Calculations on ZrRu2Sn in Fm-3m with r2SCAN meta-GGA yield a lattice constant a of 6.434 Å, a density of 10.28 g/cm³, a mean distance to the nearest neighbour of 2.786 Å and a mean distance from Sn to its 8 nearest neighbours of 2.786 Å.

With r2SCAN meta-GGA, we obtain for hexagonal yttrium nickel silicide YNiSi in P-6m2 (remark: doubtful: it relaxed to a cell whose proportions differ from the given one's by over 8%) a volume of 18 Å³/atom.

With DFT (PBEsol), we obtain for antiperovskite Sc<sub>3</sub>BIn a density of states within about 0.4 eV of the Fermi level of 1.052 states/eV per atom, a shear modulus (Hill average) of 57.40 GPa, a Young's modulus (Hill average) of 139.8 GPa, an elastic constant C11 of 169.7 GPa, an elastic constant C12 of 39.19 GPa and an elastic constant C44 of 52.69 GPa.

With DFT (PBEsol), we obtain for Ca2Co3Zn in R-3m a lowest optical phonon at the zone centre (negative if imaginary) of 108.6 cm⁻¹.

Calculations on tetragonal Zr-Zn-Ga compound Zr<sub>2</sub>ZnGa in P4/mmm with optPBE-vdW yield a density of states within about 0.2 eV of the Fermi level of 0.802 states/eV per atom and a mean Fermi velocity of 3.349 10⁵ m/s.

Calculations on tetragonal Mn-Fe compound Mn<sub>3</sub>Fe<sub>2</sub> in P4/mmm with PET-OMat-S (machine-learned potential) yield a formation energy of 0.1 eV/atom.

With DFT-LDA, we obtain for AuPdSn in Imm2 (remark: doubtful: it relaxed to a cell whose proportions differ from the given one's by over 8%) a calculated band gap of 0.0 eV.

Calculations on hexagonal Hf-Al compound Hf<sub>2</sub>Al in P6<sub>3</sub>/mmc with DFT-LDA (remark: without LO-TO splitting) yield a highest zone-center phonon frequency of 311 cm-1.

With PET-OMat-S (machine-learned potential), we obtain for triclinic Ga<sub>2</sub>MgS<sub>3</sub>Te in P1 a shear modulus (Hill average) of 19.09 GPa, a Young's modulus (Hill average) of 48.50 GPa, a highest zone-centre vibration of the computed cell of 329.5 cm⁻¹, a Poisson's ratio (Hill average) of 0.270, a longitudinal speed of sound in a polycrystal of 4.095 km/s and a transverse speed of sound in a polycrystal of 2.299 km/s.

With DD-r2SCANH, we obtain for Cs2LiInCl6 in Fm-3m a calculated band gap of 6.0 eV.

Calculations on rhombohedral ordered In<sub>0.75</sub>Ga<sub>0.25</sub>Se in R3m (+3% biaxial strain in the (0001) plane, other dimensions held) with r2SCAN+D3(BJ) yield an energy relative to the unstrained cell of 14.68 meV/atom and a mean in-plane stress, positive in tension of 2.598 GPa.

Calculations on VSn2S6 in R-3 (on the lattice of ZrSn2S6) with HSE06+D3(BJ) yield a density of states within about 0.2 eV of the Fermi level of 0.262 states/eV per atom.